When Mn on Ga's site next to Sc on Ga's site in wurtzite GaN (space group P63mc) (charge 0, spin 2, about Cs symmetry, nucleus: Ga with 4 N at 1.92 to 1.95 Å, 3.22 Å from the atom with the most spin, mean of 2 alike) is calculated with r²SCAN on HSE06 geometries, the ⁶⁹Ga quadrupole coupling constant is 2.99 MHz and the net spin within the atom's Voronoi cell is 0.014 electrons.
We ran r²SCAN on HSE06 geometries on a complex of substitutional Fe on the Ga site and substitutional Sn on the Ga site in β-gallium(III) oxide (space group C2/m, #12) (charge +1, spin 5/2, on the Ga site with 6 O at a mean 2.00 Å and the Ga site with 6 O at a mean 2.00 Å, about C1 symmetry, nucleus: Ga with 4 O at 1.83 to 1.86 Å, 3.26 Å from the atom with the most spin) and found that its ⁶⁹Ga quadrupole coupling constant is 13.9 MHz and its net spin within the atom's Voronoi cell is 0.007 electrons.